Calculated properties

rhombohedral BaTiO₃ [R3m], under 4 GPa pressure by PW91 => enthalpy relative to the Pm3̄m phase -6.22 meV atom⁻¹
SrZrO₃ [P4mm], under 5 GPa pressure by rigid-ion Morse (force field) => enthalpy relative to the Pm3̄m phase 0.00 meV atom⁻¹
diamond-cubic Si, under 10 GPa pressure by GGA-PBE => enthalpy relative to the Pm3̄m phase -90.79 meV atom⁻¹
SrNbO₃ [Cmcm], under 5 GPa pressure by PET-OMat-S (machine-learned potential) => enthalpy relative to the Pm3̄m phase 89.65 meV atom⁻¹